DFT results

a-InGaZnO4 (low density, 5.24 g/cc), In atom (bonded to 6 O; to 5 O without the defect; 2.85 Å from the defect) at interstitial H (charge -1; as a hydroxyl; nearest metals Zn at 2.5 Å, Ga at 2.7 Å, In at 2.9 Å, Ga at 3.3 Å and Ga at 3.6 Å)
functional: LAK on r2SCAN geometries
remark: such values missed their lab check, which had only other elements; a learned potential made the glass; metals trap two of the electrons, and in HSE06 such forms are almost never as stable as charge +1; includes a lasting rearrangement of the glass
¹¹⁵In C_Q: 184 MHz